DFT results

HSE06 hybrid DFT predicts that interstitial O near the interface of Al2O3 on cation-terminated In0.5Ga0.5As(001) (0.7 Å into the In0.5Ga0.5As from interface 2, the lower cation-terminated (001) face of In0.5Ga0.5As against Al2O3, bonded to 1 As + 1 In at charge +2, bonded to 1 Al + 1 Ga + 1 In at charge -2) (remark: one site in one model; one charge is only metastable; includes a wider rearrangement of the stack; the defect moves or rebonds away from this site; not converged with the cell's size; its depth differs with its charge; this method missed its lab check) has a transition level above valence band of In0.5Ga0.5As (0/-1) of 0.94 eV, a transition level below conduction band of In0.5Ga0.5As (0/-1) of -0.42 eV, a transition level above valence band of amorphous Al2O3 (0/-1) of 2.87 eV and a transition level below conduction band of amorphous Al2O3 (0/-1) of 2.57 eV.